Formula, Space group, Theory, Result
hexagonal NiRh₃Ir₃, "P6₃/m, no. 176", r2SCAN + SOC, Ni orbital moment for magnetization along the c axis 0.010 μ_B; Rh orbital moment for magnetization along the c axis 0.013 μ_B; Ir orbital moment for magnetization along the c axis 0.023 μ_B; orbital moment of Ni for a-axis magnetisation -0.015 μ_B; orbital moment of Rh for a-axis magnetisation 0.013 μ_B
cubic FeRh₇, "Fm-3m, no. 225", r2SCAN + SOC, Fe orbital moment for magnetization along the c axis 0.057 μ_B; orbital moment of Fe for a-axis magnetisation 0.063 μ_B
cubic FeCoAlGe, "F-43m, no. 216", r2SCAN + SOC, Fe orbital moment for magnetization along the c axis 0.019 μ_B; Co orbital moment for magnetization along the c axis 0.020 μ_B; orbital moment of Fe for a-axis magnetisation 0.026 μ_B; orbital moment of Co for a-axis magnetisation 0.025 μ_B
tetragonal VAgSb, "P4/nmm, no. 129", r2SCAN + SOC, Sb orbital moment for magnetization along the c axis -0.007 μ_B; orbital moment of V for a-axis magnetisation -0.010 μ_B; orbital moment of Sb for a-axis magnetisation -0.003 μ_B
tetragonal RhPd₂, "I4/mmm, no. 139", r2SCAN + SOC, Rh orbital moment for magnetization along the c axis 0.099 μ_B; Pd orbital moment for magnetization along the c axis 0.052 μ_B; orbital moment of Rh for a-axis magnetisation 0.104 μ_B; orbital moment of Pd for a-axis magnetisation 0.047 μ_B
monoclinic NiMn₂Se₄, "C2/m, no. 12", r2SCAN + SOC, μ_orb of Ni (spins ∥ [104]) 0.072 μ_B; μ_orb of Mn (spins ∥ [104]) 0.024 μ_B; orbital moment of Ni with magnetisation in the [1 0 −0.09] direction 0.072 μ_B; orbital moment of Mn with magnetisation in the [1 0 −0.09] direction 0.022 μ_B
tetragonal Mn₂FeSnN, "P4/mmm, no. 123", r2SCAN + SOC, Mn orbital moment for magnetization along the c axis 0.013 μ_B; orbital moment of Mn for a-axis magnetisation 0.030 μ_B; orbital moment of Fe for a-axis magnetisation 0.054 μ_B
tetragonal ZrMnAl₅, "P4/mmm, no. 123", r2SCAN + SOC, Mn orbital moment for magnetization along the c axis 0.023 μ_B; orbital moment of Mn for a-axis magnetisation 0.024 μ_B
monoclinic CrPS₄, "C2/m, no. 12", r2SCAN + SOC, orbital moment of Cr with magnetisation in the [0.16 0.07 1] direction -0.017 μ_B; orbital moment of Cr with magnetisation in the [1 0.05 0.18] direction -0.011 μ_B
La3MnPt8, R3m, r2SCAN + SOC, Mn orbital moment for magnetization along the c axis 0.007 μ_B; orbital moment of Mn for a-axis magnetisation 0.019 μ_B
monoclinic FeCo₆, "C2/m, no. 12", r2SCAN + SOC, orbital magnetic moment of iron with spins along the b axis 0.051 μ_B; μ_orb of Fe (spins ∥ [3 0 −2]) 0.051 μ_B
orthorhombic Ni₃Ir, "Pnma, no. 62", r2SCAN + SOC, orbital magnetic moment of iridium with spins along the b axis 0.036 μ_B; Ir orbital moment for magnetization along the c axis 0.078 μ_B
monoclinic RbNaMnCl₄, "P2₁/m, no. 11", r2SCAN + SOC, orbital magnetic moment of manganese with spins along the b axis 0.005 μ_B; orbital moment of Mn with magnetisation in the [1 0 −0.30] direction 0.005 μ_B
monoclinic CrNiRu₃, "P2₁/m, no. 11", r2SCAN + SOC, orbital magnetic moment of nickel with spins along the b axis 0.016 μ_B; μ_orb of Cr (spins ∥ [3 0 −2]) 0.008 μ_B; μ_orb of Ni (spins ∥ [3 0 −2]) 0.022 μ_B
tetragonal Ti₂CoPt₂CuAl₂, "P-4m2, no. 115", r2SCAN + SOC, orbital moment of Co for a-axis magnetisation 0.040 μ_B; orbital magnetic moment of titanium with spins along the b axis -0.005 μ_B; orbital magnetic moment of cobalt with spins along the b axis 0.037 μ_B
tetragonal Ni₁₂IrPt₃, "P4/mmm, no. 123", r2SCAN + SOC, Ir orbital moment for magnetization along the c axis 0.180 μ_B; orbital moment of Ir for a-axis magnetisation 0.181 μ_B
tetragonal FeAsO₄, "I-4, no. 82", r2SCAN + SOC, Fe orbital moment for magnetization along the c axis 0.013 μ_B; orbital moment of Fe for a-axis magnetisation 0.014 μ_B
FeBAs2O6, C2/c, r2SCAN + SOC, orbital moment of Fe with magnetisation in the [0.13 0 1] direction 0.018 μ_B; orbital magnetic moment of iron with spins along the b axis 0.018 μ_B
orthorhombic LiFePtO₄, "Imma, no. 74", r2SCAN + SOC, Fe orbital moment for magnetization along the c axis 0.025 μ_B; orbital moment of Fe for a-axis magnetisation 0.012 μ_B
monoclinic MnCo₃P₄, "Pm, no. 6", r2SCAN + SOC, orbital moment of Mn with magnetisation in the [1 0 0.65] direction 0.005 μ_B; orbital magnetic moment of manganese with spins along the b axis 0.009 μ_B
rhombohedral IrPtCu₂, "R-3m, no. 166", r2SCAN + SOC, Ir orbital moment for magnetization along the c axis 0.009 μ_B; Pt orbital moment for magnetization along the c axis 0.008 μ_B; orbital moment of Ir for a-axis magnetisation 0.109 μ_B
monoclinic MnNi₂Zn₂, "C2/m, no. 12", r2SCAN + SOC, orbital moment of Mn with magnetisation in the [0.28 0 1] direction 0.016 μ_B; orbital moment of Ni with magnetisation in the [0.28 0 1] direction 0.017 μ_B; orbital magnetic moment of manganese with spins along the b axis 0.016 μ_B; orbital magnetic moment of nickel with spins along the b axis 0.020 μ_B
VFe2Pd8, C2/m, r2SCAN + SOC, orbital moment of V with magnetisation in the [0.60 0 1] direction 0.017 μ_B; orbital moment of Fe with magnetisation in the [0.60 0 1] direction 0.060 μ_B; orbital magnetic moment of vanadium with spins along the b axis 0.007 μ_B; orbital magnetic moment of iron with spins along the b axis 0.059 μ_B
tetragonal MnCrNbO₆, "P4₂nm, no. 102", r2SCAN + SOC, Mn orbital moment for magnetization along the c axis -0.014 μ_B; orbital moment of Mn for a-axis magnetisation -0.015 μ_B
orthorhombic LaYCo₂, "Amm2, no. 38", r2SCAN + SOC, orbital moment of La with magnetisation in the [0 1 0.04] direction -0.012 μ_B; orbital moment of Y with magnetisation in the [0 1 0.04] direction -0.006 μ_B; orbital moment of La for a-axis magnetisation -0.014 μ_B; orbital moment of Y for a-axis magnetisation -0.005 μ_B
tetragonal Co₅PdPt₂, "I4/mmm, no. 139", r2SCAN + SOC, Pd orbital moment for magnetization along the c axis -0.001 μ_B; Pt orbital moment for magnetization along the c axis 0.107 μ_B; orbital moment of Pt for a-axis magnetisation 0.109 μ_B
tetragonal Fe₂MnAl, "P4/mmm, no. 123", r2SCAN + SOC, Fe orbital moment for magnetization along the c axis 0.048 μ_B; Mn orbital moment for magnetization along the c axis 0.004 μ_B; orbital moment of Fe for a-axis magnetisation 0.055 μ_B; orbital moment of Mn for a-axis magnetisation 0.010 μ_B
tetragonal Mn₂Ga₅, "P4/mbm, no. 127", r2SCAN + SOC, Mn orbital moment for magnetization along the c axis 0.017 μ_B; orbital moment of Mn for a-axis magnetisation 0.017 μ_B
tetragonal ordered Hf₀.₅Ti₁.₅Mn, "P4/mmm, no. 123", r2SCAN + SOC, Hf orbital moment for magnetization along the c axis -0.025 μ_B; Mn orbital moment for magnetization along the c axis 0.004 μ_B; orbital moment of Mn for a-axis magnetisation 0.010 μ_B
orthorhombic ZnFeRhO₄, "Imma, no. 74", r2SCAN + SOC, μ_orb of Fe (spins ∥ [014]) 0.021 μ_B; orbital moment of Fe for a-axis magnetisation 0.017 μ_B
tetragonal ScFePd₄Ga₂, "P4/mmm, no. 123", r2SCAN + SOC, Fe orbital moment for magnetization along the c axis 0.043 μ_B; orbital moment of Fe for a-axis magnetisation 0.051 μ_B
TiFe4Ga3, Pmmm, r2SCAN + SOC, orbital magnetic moment of titanium with spins along the b axis -0.027 μ_B; Ti orbital moment for magnetization along the c axis -0.024 μ_B